Calculations on a surface O atom (bonded to H and Si, and to Si of the adsorbate; 3.3 Å below the adsorbate-free surface's top heavy atom) beside intact adsorbed SiCl2 on (101) face of alpha-cristobalite SiO2 with 2.4 O-bound trimethylsilyl groups and 2.4 OH groups per square nanometre (adsorption density 0.61 nm⁻²) with r²SCAN+rVV10 (remark: one of several forms of this termination; at best metastable, as a reacted form is lower) yield a bond length O-H of 0.97 Å, a bond length O-Si of 1.68 Å and a bond length O-Si (to the adsorbate) of 2.03 Å.